Computed values

At the MS1 level, TaNb6Mo2(1 0 0) [C2/m, #12] (9.7 Å thin film) (remark: doubtful: it includes the strain energy of another functional's geometry) shows a specific surface energy of 3.0 J/m².

At the hybrid DFT (HSE06) level, Cu7Al3(1 0 0) [C2/m, #12] (19.2 Å thin film) (remark: doubtful: it includes the strain energy of another functional's geometry) shows a specific surface energy of 1.6 J/m².

At the HSEsol level, IrPt2Sn4(10-11) [R-3m, #166] (10.9 Å thin film) (remark: doubtful: it includes the strain energy of another functional's geometry) shows a specific surface energy of 1.1 J/m².

According to r²SCAN+SOC, TaRu3(0001) [R-3m, #166] (21.9 Å thin film) has a specific surface energy of 2.4 J/m².

According to DFT (r2SCAN), Nb4ZnSnC2(11-20) [P-6m2, #187] (7.9 Å thin film) has a specific surface energy of 2.2 J/m².

At the DFT (PBEsol) level, TlFeBr4(0 0 1) [Pnna, #52] (5.1 Å thin film) (remark: not the ground state) shows a specific surface energy of 0.0 J/m².

At the hybrid DFT (HSE06) level, Nb8Ni(1 0 0) [I4/mmm, #139] (14.3 Å thin film) (remark: doubtful: it includes the strain energy of another functional's geometry) shows a specific surface energy of 2.7 J/m².

At the hybrid DFT (HSE06) level, FeBi2SnO6(0 1 0) [P21/c, #14] (12.0 Å thin film) shows a specific surface energy of 0.6 J/m².

According to hybrid DFT (HSE06), hafnium digermanide(1 0 0) [Cmcm, #63] (3.8 Å thin film) (remark: doubtful: it includes the strain energy of another functional's geometry) has a specific surface energy of 1.6 J/m².

According to PET-OMat-S+D3(BJ) (machine-learned potential), FeCuO3(0001) [R-3, #148] (13.6 Å thin film) (remark: not the ground state) has a specific surface energy of 1.1 J/m².

At the DFT (PBEsol) level, Co4AgAl5(1 1 0) [P4/mmm, #123] (6.0 Å thin film) shows a specific surface energy of 2.1 J/m².

At the DFT (r2SCAN) level, scheelite strontium tungsten oxide(1 0 1) [I41/a, #88] (9.8 Å thin film) shows a specific surface energy of 0.7 J/m².

At the r²SCAN+SOC level, YSc2N3(1 0 0) [Pmmn, #59] (8.1 Å thin film) (remark: doubtful: it includes the strain energy of another functional's geometry) shows a specific surface energy of 2.8 J/m².

At the hybrid DFT (HSE06) level, AgSbSe3(1 0 0) [C2/m, #12] (6.8 Å thin film) (remark: doubtful: it includes the strain energy of another functional's geometry) shows a specific surface energy of 0.1 J/m².

According to hybrid DFT (HSE06), Y3Co2Sn3(0 1 0) [C2/m, #12] (10.8 Å thin film) (remark: doubtful: it includes the strain energy of another functional's geometry) has a specific surface energy of 1.6 J/m².

According to DFT (PBEsol), the (11-20) surface of RbGeO6I [P312] (10.1 Å film) has a specific surface energy of 0.8 J/m².

According to rev-vdW-DF2, NiAs-type cobaltous sulfide(10-10) (5.7 Å thin film) (remark: doubtful: it includes the strain energy of another functional's geometry) has a specific surface energy of 0.7 J/m².

According to r²SCAN+SOC, the (110) surface of HfPdCu [I4mm] (7.1 Å film) (remark: doubtful: it includes the strain energy of another functional's geometry) has a specific surface energy of 1.7 J/m².

At the hybrid DFT (HSE06) level, the (110) surface of Mg3La4Y [P4/mmm] (8.2 Å film) (remark: doubtful: it includes the strain energy of another functional's geometry) shows a specific surface energy of 0.8 J/m².

According to r²SCAN+D3(BJ)-ATM, Pd6Cu5Ge(0 1 0) [Cmmm, #65] (6.3 Å thin film) (remark: doubtful: it includes the strain energy of another functional's geometry) has a specific surface energy of 1.8 J/m².

According to r²SCAN+D4, Ca2LuSbO6(11-20) [R-3, #148] (11.4 Å thin film) (remark: doubtful: it includes the strain energy of another functional's geometry) has a specific surface energy of 1.5 J/m².

At the DFT (r2SCAN) level, Mg2Pd3Sb(10-10) [P-3m1, #164] (3.9 Å thin film) shows a specific surface energy of 1.1 J/m².

According to DFT (PBEsol), the (110) surface of Zr4PdAu [P4/mmm] (4.7 Å film) has a specific surface energy of 1.8 J/m².

At the DFT (LDA) level, NbRhNi(1 0 0) [Amm2, #38] (13.5 Å thin film) (remark: doubtful: it includes the strain energy of another functional's geometry) shows a specific surface energy of 2.7 J/m².